First-principles data

[r²SCAN+U] triclinic Cr(SO4)F (#2), 300 K: lattice thermal conductivity (κl) along [100] = 5.9 W/(m·K), lattice thermal conductivity along [010] = 4.5 W/(m·K), κL,c = 5.3 W/(m·K)
[r2SCAN meta-GGA] PdCrO4 (Cmmm), at 600 K: phononic part of the thermal conductivity = 17 W/(m·K), κL (isotopically pure) = 17 W/(m·K), phonon thermal conductivity κph in grains of size 100 nm = 13 W/(m·K), lattice heat diffusivity = 4.4 mm²/s, isochoric heat capacity Cv = 3.78 MJ/(m³ K), anharmonic phonon line width in % of frequency (heat-capacity-weighted average) = 2.0
[r2SCAN meta-GGA] Zr3Pt4Sb4 (I-42m), at 300 K: lattice thermal conductivity (κl) along [100] = 8.1 W/(m·K), lattice thermal conductivity along [010] = 8.1 W/(m·K), κL,c = 7.6 W/(m·K)
[r2SCAN meta-GGA] monoclinic YAg3P2S8 (#15), 300 K: phononic part of the thermal conductivity = 0.58 W/(m·K), κL (isotopically pure) = 0.58 W/(m·K), phonon thermal conductivity κph in grains of size 100 nm = 0.50 W/(m·K), lattice heat diffusivity = 0.36 mm²/s, isochoric heat capacity Cv = 1.64 MJ/(m³ K), anharmonic phonon line width in % of frequency (heat-capacity-weighted average) = 7.4
[r2SCAN meta-GGA] wurtzite-kesterite Cu2ZnSiS4, 300 K: phononic part of the thermal conductivity = 6.1 W/(m·K), κL (isotopically pure) = 6.2 W/(m·K), phonon thermal conductivity κph in grains of size 100 nm = 2.4 W/(m·K), lattice heat diffusivity = 3.0 mm²/s, isochoric heat capacity Cv = 2.02 MJ/(m³ K), anharmonic phonon line width in % of frequency (heat-capacity-weighted average) = 2.6
[r2SCAN meta-GGA] rhombohedral Ba2LaSbO6 (#148), 300 K: lattice thermal conductivity (κl) along [100] = 1.1 W/(m·K), lattice thermal conductivity along [010] = 1.1 W/(m·K), κL,c = 1.2 W/(m·K)
[r2SCAN meta-GGA] In2IrO6 (Pnnm), at 600 K: lattice thermal conductivity (κl) along [100] = 2.0 W/(m·K), lattice thermal conductivity along [010] = 3.6 W/(m·K), κL,c = 3.0 W/(m·K)
[r2SCAN meta-GGA] tetragonal Ag6GeO4(SeO4) (#141), 300 K: lattice thermal conductivity (κl) along [100] = 1.0 W/(m·K), lattice thermal conductivity along [010] = 1.0 W/(m·K), κL,c = 0.97 W/(m·K)
[r²SCAN+rVV10] orthorhombic CsErSiS4 (#19), 600 K: phononic part of the thermal conductivity = 0.57 W/(m·K), κL (isotopically pure) = 0.57 W/(m·K), phonon thermal conductivity κph in grains of size 100 nm = 0.52 W/(m·K), lattice heat diffusivity = 0.37 mm²/s, isochoric heat capacity Cv = 1.54 MJ/(m³ K), anharmonic phonon line width in % of frequency (heat-capacity-weighted average) = 4.8
[r²SCAN+rVV10] orthorhombic Ba3VS5 (#62), 300 K: lattice thermal conductivity (κl) along [100] = 0.86 W/(m·K), lattice thermal conductivity along [010] = 0.93 W/(m·K), κL,c = 0.98 W/(m·K)
[r2SCAN meta-GGA] CaZn2WN4 (Pmn21), at 300 K: phononic part of the thermal conductivity = 10 W/(m·K), κL (isotopically pure) = 10 W/(m·K), phonon thermal conductivity κph in grains of size 100 nm = 5.4 W/(m·K), lattice heat diffusivity = 4.4 mm²/s, isochoric heat capacity Cv = 2.35 MJ/(m³ K), anharmonic phonon line width in % of frequency (heat-capacity-weighted average) = 1.7
[r2SCAN meta-GGA] La2ZnPtO6 (P21/c), at 600 K: lattice thermal conductivity (κl) along [100] = 2.4 W/(m·K), lattice thermal conductivity along [010] = 2.0 W/(m·K), κL,c = 2.4 W/(m·K)
[r2SCAN meta-GGA] monoclinic BiRuTe (#14), 600 K: phononic part of the thermal conductivity = 5.2 W/(m·K), κL (isotopically pure) = 5.3 W/(m·K), phonon thermal conductivity κph in grains of size 100 nm = 3.2 W/(m·K), lattice heat diffusivity = 3.0 mm²/s, isochoric heat capacity Cv = 1.73 MJ/(m³ K), anharmonic phonon line width in % of frequency (heat-capacity-weighted average) = 0.95
[r²SCAN+U] orthorhombic Sr2YFeO5 (#36), 300 K: lattice thermal conductivity (κl) along [100] = 5.7 W/(m·K), lattice thermal conductivity along [010] = 3.0 W/(m·K), κL,c = 2.5 W/(m·K)
[r²SCAN+U] MnSnO3 (R3c), at 600 K: phononic part of the thermal conductivity = 5.2 W/(m·K), κL (isotopically pure) = 5.3 W/(m·K), phonon thermal conductivity κph in grains of size 100 nm = 3.6 W/(m·K), lattice heat diffusivity = 1.6 mm²/s, isochoric heat capacity Cv = 3.28 MJ/(m³ K), anharmonic phonon line width in % of frequency (heat-capacity-weighted average) = 4.4
[r²SCAN+U] MnRhTeO6 (P-31c), at 600 K (remark: metallic, and in good metals electrons carry most of the heat; the lattice part leaves out scattering by electrons, so may be too high): phononic part of the thermal conductivity = 4.8 W/(m·K), κL (isotopically pure) = 4.8 W/(m·K), phonon thermal conductivity κph in grains of size 100 nm = 3.8 W/(m·K), lattice heat diffusivity = 1.4 mm²/s, isochoric heat capacity Cv = 3.37 MJ/(m³ K), anharmonic phonon line width in % of frequency (heat-capacity-weighted average) = 2.8